When bis(ethylcyclopentadienyl)ruthenium adsorbed on a full inhibitor layer of 1,2,4-triazole (bound by triazole + OH* → C2H2N3* + H2O; 3.4 per nm²) on amorphous SiO2 with 4.1 OH per nm² (1.45 nm² cell) is calculated with transition-state theory on optB88-vdW//r2SCAN+rVV10 (remark: not checked against measurements; one patch of a glass that a learned potential made; the slab has a lower form; with estimated vibrations), the Arrhenius activation energy of molecular desorption (250 °C) is 0.90 eV, the log10 of the rate constant of molecular desorption in s⁻¹ (150 °C) is 7.5, the log10 of the rate constant of molecular desorption in s⁻¹ (250 °C) is 9.5 and the log10 of the rate constant of molecular desorption in s⁻¹ (350 °C) is 10.9.
When bis(cyclopentadienyl)dihydridomolybdenum adsorbed on native oxide of tungsten, modeled as amorphous WO3 with 4.1 OH per nm² (supercell area of 1.46 nm²) is calculated with transition-state theory on optB88-vdW//r2SCAN+rVV10 (remark: not checked against measurements; one patch of a glass that a learned potential made), the Arrhenius activation energy of molecular desorption (250 °C) is 1.35 eV, the log10 of the rate constant of molecular desorption in s⁻¹ (150 °C) is 1.5, the log10 of the rate constant of molecular desorption in s⁻¹ (250 °C) is 4.6, the log10 of the rate constant of molecular desorption in s⁻¹ (350 °C) is 6.7 and the log10 of the rate constant of molecular desorption in s⁻¹ (450 °C) is 8.2.
We ran transition-state theory on r2SCAN+rVV10 on MoCl5 adsorbed on a full inhibitor layer of acetylacetone (enol) (bound by Hacac → C5H7O2* + ½ H2; 2.4 per nm²), less one molecule per cell, on clean Pt(111) surface (supercell area of 1.67 nm²) (remark: not checked against measurements; with estimated vibrations) and found that its Arrhenius activation energy of molecular desorption (400 °C) is 3.09 eV, its log10 of the prefactor of molecular desorption in s⁻¹ (400 °C) is 18.2, its log10 of the rate constant of molecular desorption in s⁻¹ (250 °C) is -11.6, its log10 of the rate constant of molecular desorption in s⁻¹ (400 °C) is -5.0 and its log10 of the rate constant of molecular desorption in s⁻¹ (550 °C) is -0.8.
When HCOOH adsorbed on clean W(110) surface (supercell area of 1.13 nm²) is calculated with transition-state theory on r2SCAN+rVV10, the Arrhenius activation energy of molecular desorption (250 °C) is 2.05 eV, the log10 of the prefactor of molecular desorption in s⁻¹ (250 °C) is 18.3, the log10 of the rate constant of molecular desorption in s⁻¹ (150 °C) is -6.1, the log10 of the rate constant of molecular desorption in s⁻¹ (250 °C) is -1.4, the log10 of the rate constant of molecular desorption in s⁻¹ (350 °C) is 1.7 and the log10 of the rate constant of molecular desorption in s⁻¹ (450 °C) is 4.0.
When Mo(C6H6)2 adsorbed on a full inhibitor layer of aniline (bound by aniline → C6H6N* + ½ H2; 4.5 per nm²), less one molecule per cell, on clean (100) surface of TiN (supercell area of 1.78 nm²) is calculated with transition-state theory on r2SCAN+rVV10 (remark: not checked against measurements; a structure isn't fully relaxed; with estimated vibrations), the Arrhenius activation energy of molecular desorption (250 °C) is 0.73 eV, the log10 of the prefactor of molecular desorption in s⁻¹ (250 °C) is 16.4, the log10 of the rate constant of molecular desorption in s⁻¹ (150 °C) is 7.7, the log10 of the rate constant of molecular desorption in s⁻¹ (250 °C) is 9.4 and the log10 of the rate constant of molecular desorption in s⁻¹ (350 °C) is 10.5.
We ran transition-state theory on optB88-vdW//r2SCAN+rVV10 on tetrakis(dimethylamido)hafnium adsorbed on a full inhibitor layer of diethyl sulfide (bound by Et2S → C4H9S* + ½ H2; 2.7 per nm²) on bare Cu(111) (1.48 nm² cell) (remark: not checked against measurements; with estimated vibrations) and found that its Arrhenius activation energy of molecular desorption (250 °C) is 0.82 eV, its log10 of the rate constant of molecular desorption in s⁻¹ (150 °C) is 9.3, its log10 of the rate constant of molecular desorption in s⁻¹ (250 °C) is 11.2 and its log10 of the rate constant of molecular desorption in s⁻¹ (350 °C) is 12.5.
When MoCl5 adsorbed on a full inhibitor layer of aniline (bound by aniline + OH* → C6H6N* + H2O; 2.7 per nm²) on a-TiO2 (4.1 OH/nm²) (supercell area of 1.46 nm²) is calculated with transition-state theory on optB88-vdW//r2SCAN+rVV10 (remark: not checked against measurements; its electronic state is in doubt; one patch of a glass that a learned potential made; with estimated vibrations), the Arrhenius activation energy of molecular desorption (400 °C) is 1.46 eV, the log10 of the rate constant of molecular desorption in s⁻¹ (250 °C) is 4.5, the log10 of the rate constant of molecular desorption in s⁻¹ (400 °C) is 7.6 and the log10 of the rate constant of molecular desorption in s⁻¹ (550 °C) is 9.6.
We ran transition-state theory on rev-vdW-DF2//r2SCAN+rVV10 on tetrakis(dimethylamido)hafnium adsorbed on a-Ta2O5 (4.7 OH/nm²) (supercell area of 1.27 nm²) (remark: not checked against measurements; one patch of a glass that a learned potential made; the slab has a lower form) and found that its Arrhenius activation energy of molecular desorption (250 °C) is 1.68 eV, its log10 of the rate constant of molecular desorption in s⁻¹ (150 °C) is 2.8, its log10 of the rate constant of molecular desorption in s⁻¹ (250 °C) is 6.7, its log10 of the rate constant of molecular desorption in s⁻¹ (350 °C) is 9.2 and its log10 of the rate constant of molecular desorption in s⁻¹ (450 °C) is 11.1.
We ran transition-state theory on r2SCAN+rVV10 on tricarbonyl(trimethylenemethane)ruthenium adsorbed on a full inhibitor layer of pentanenitrile (bound by BuCN → C5H8N* + ½ H2; 2.5 per nm²) on clean Ru(0001) surface (supercell area of 1.57 nm²) (remark: not checked against measurements; with estimated vibrations) and found that its Arrhenius activation energy of molecular desorption (250 °C) is 0.61 eV, its log10 of the prefactor of molecular desorption in s⁻¹ (250 °C) is 17.6, its log10 of the rate constant of molecular desorption in s⁻¹ (150 °C) is 10.2, its log10 of the rate constant of molecular desorption in s⁻¹ (250 °C) is 11.6 and its log10 of the rate constant of molecular desorption in s⁻¹ (350 °C) is 12.6.
We ran transition-state theory on r2SCAN+rVV10 on MoOF4 adsorbed on a full inhibitor layer of (dimethylamino)trimethylsilane (bound by SiMe3(NMe2) + H* → SiC3H9* + C2H7N; 2.7 per nm²) on a-Al2O3 (7.2 OH/nm²) (supercell area of 1.11 nm²) (remark: not checked against measurements; one patch of a glass that a learned potential made; the slab has a lower form; with estimated vibrations) and found that its Arrhenius activation energy of molecular desorption (400 °C) is 0.75 eV, its log10 of the prefactor of molecular desorption in s⁻¹ (400 °C) is 17.0, its log10 of the rate constant of molecular desorption in s⁻¹ (250 °C) is 9.8, its log10 of the rate constant of molecular desorption in s⁻¹ (400 °C) is 11.4 and its log10 of the rate constant of molecular desorption in s⁻¹ (550 °C) is 12.4.
We ran transition-state theory on optB88-vdW//r2SCAN+rVV10 on Mo(CO)6 adsorbed on a full inhibitor layer of butanoic acid (bound by nPrCOOH → C4H7O* + O* + ½ H2; 3.9 per nm²), less one molecule per cell, on clean Mo(110) surface (supercell area of 1.54 nm²) (remark: not checked against measurements; it binds more strongly between the inhibitors; rates may be too high at low temperature; with estimated vibrations) and found that its Arrhenius activation energy of molecular desorption (250 °C) is 0.83 eV, its log10 of the rate constant of molecular desorption in s⁻¹ (150 °C) is 10.6 and its log10 of the rate constant of molecular desorption in s⁻¹ (250 °C) is 12.5.
When Mo(CO)6 adsorbed on a full inhibitor layer of CF3COOH (bound by CF3COOH + NH2* → C2O2F3* + NH3; 3.4 per nm²), less one molecule per cell, on amorphous Si3N4 with 4.3 NH2 and 4.3 NH per 100 Å² of surface (supercell area of 1.16 nm²) is calculated with transition-state theory on HSE06-D3(BJ)//r2SCAN+rVV10 (remark: not checked against measurements; one patch of a glass that a learned potential made; the slab has a lower form; with estimated vibrations), the Arrhenius activation energy of molecular desorption (250 °C) is 0.55 eV, the log10 of the rate constant of molecular desorption in s⁻¹ (150 °C) is 9.8, the log10 of the rate constant of molecular desorption in s⁻¹ (250 °C) is 11.1 and the log10 of the rate constant of molecular desorption in s⁻¹ (350 °C) is 12.0.
When bis(cyclopentadienyl)dimethylhafnium adsorbed on a full inhibitor layer of aniline (bound by aniline + OH* → C6H6N* + H2O; 4.2 per nm²), less one molecule per cell, on a-HfO2 (6.7 OH/nm²) (supercell area of 1.19 nm²) is calculated with transition-state theory on HSE06-D3(BJ)//r2SCAN+rVV10 (remark: not checked against measurements; one patch of a glass that a learned potential made; with estimated vibrations), the Arrhenius activation energy of molecular desorption (250 °C) is 0.74 eV, the log10 of the rate constant of molecular desorption in s⁻¹ (150 °C) is 9.0, the log10 of the rate constant of molecular desorption in s⁻¹ (250 °C) is 10.7 and the log10 of the rate constant of molecular desorption in s⁻¹ (350 °C) is 11.8.
We ran transition-state theory on r2SCAN+rVV10 on MoCl5 adsorbed on clean (110) surface of NiAl (supercell area of 0.92 nm²) (remark: not checked against measurements) and found that its Arrhenius activation energy of molecular desorption (250 °C) is 3.56 eV, its log10 of the prefactor of molecular desorption in s⁻¹ (250 °C) is 17.8, its log10 of the rate constant of molecular desorption in s⁻¹ (150 °C) is -24.6, its log10 of the rate constant of molecular desorption in s⁻¹ (250 °C) is -16.5, its log10 of the rate constant of molecular desorption in s⁻¹ (350 °C) is -11.0 and its log10 of the rate constant of molecular desorption in s⁻¹ (450 °C) is -7.1.
We ran transition-state theory on ωB97M-V//r2SCAN+rVV10 on butanethiol adsorbed on GaN(0001), with OH on three in four of the top Ga atoms and H2O on the rest (1.05 nm² cell) (remark: not checked against measurements; the polar slab has an unscreened field; the slab has a lower form) and found that its Arrhenius activation energy of molecular desorption (250 °C) is 0.50 eV, its log10 of the rate constant of molecular desorption in s⁻¹ (150 °C) is 11.4 and its log10 of the rate constant of molecular desorption in s⁻¹ (250 °C) is 12.5.
We ran transition-state theory on optB88-vdW//r2SCAN+rVV10 on H2O adsorbed on a full inhibitor layer of bis(dimethylamino)dimethylsilane (bound by SiMe2(NMe2)2 → SiC6H17N2* + ½ H2; 0.7 per nm²) on clean Co(0001) surface (supercell area of 1.47 nm²) (remark: r2SCAN+rVV10 missed its lab check on layers' densities and losses) and found that its Arrhenius activation energy of molecular desorption (250 °C) is 0.31 eV, its log10 of the rate constant of molecular desorption in s⁻¹ (150 °C) is 11.3, its log10 of the rate constant of molecular desorption in s⁻¹ (250 °C) is 12.0, its log10 of the rate constant of molecular desorption in s⁻¹ (350 °C) is 12.5 and its log10 of the rate constant of molecular desorption in s⁻¹ (450 °C) is 12.8.